Ge2 Si2 Sn1 (space group #160) ((0001) biaxial strain, ε$_{∥}$ = -3.6%, ε$_{⊥}$ = 0) was studied in PET-OMAD-S (machine-learned potential), where its E(ε) − E(0) equals 30.01 meV atom⁻¹ and its mean in-plane stress σ$_{∥}$ (positive = tensile) equals -6.009 GPa. Within r2SCAN meta-GGA, LaAlO$_{3}$ (lanthanum aluminium oxide) (space group #74) (biaxially strained by +2.4% in the (001) plane) is found to have an E(ε) − E(0) of 16.12 meV atom⁻¹ and a mean in-plane stress σ$_{∥}$ (positive = tensile) of 9.758 GPa.